According to PBEsol on r2SCAN+rVV10 geometries, a freestanding (001)-oriented HfO$_{2}$ thin film 6 cation layers thick, cut from the ferroelectric orthorhombic Pca2_1 phase (polar axis c, 1×2 cell, with 2 × (OH⁻ added on the positive face and H⁺ added on the negative face), doped with 1 Al for Hf and 1 F for O per 52 Å² cell, dopants in the outermost cation layer at the polarization's negative face) (remark: the same calculation in r2SCAN+rVV10 missed its lab check) has a segregation energy from the film's middle (negative if favorable) of -1.564 eV per Al.